Computed values

Calculations on Ca4GdO(BO3)3 [Cm] with revPBE (remark: in its own antiferromagnetic order) yield a magnetization M of 0.00 μB per atom. With DFT-LDA, we obtain for Os2La [No. 194] a magnetization M of 0.00 μB per atom. With optB86b-vdW, we obtain for NbCo3 [P63mc] a magnetization M of 0.48 μB per atom. As measured, NbCo3 (C15, Fd-3m) has a saturation moment per atom of 0.128 μB. With rev-vdW-DF2, we obtain for PdMn [No. 221] (remark: in its own antiferromagnetic order) a magnetization M of 0.00 μB per atom. Calculations on Al2Fe3Si4 [No. 63] with r2SCAN-L yield a magnetization M of 0.00 μB per atom. Calculations on A15 V3Sn [Pm-3n] with revPBE+D3 yield a magnetization M of 0.00 μB per atom. With AM05, we obtain for FeNdO3 [No. 62] (remark: in its own antiferromagnetic order; 4f moments left out) a magnetization M of 0.00 μB per atom. With vdW-DF-cx, we obtain for kamiokite (Mo3Fe2O8) (remark: in its own antiferromagnetic order) a magnetization M of 0.00 μB per atom. Calculations on Cr2Ba3O8 [No. 166] with revPBE yield a magnetization M of 0.15 μB per atom. Calculations on α-Fe2O3 [R-3c] with PBE+U (remark: in its own antiferromagnetic order) yield a magnetization M of 0.00 μB per atom. In experiments on Fe2O3 (R-3c), the saturation moment per atom is 0.002 μB (α (hematite), in a saturating field, along perpendicular to [111], weak ferromagnetic moment of canted antiferromagnet). With vdW-DF2, we obtain for CdCl2-type CoCl2 (remark: in its own antiferromagnetic order) a magnetization M of 0.00 μB per atom. With r2SCAN+D4, we obtain for δ-MoN [No. 186] a magnetization M of 0.00 μB per atom.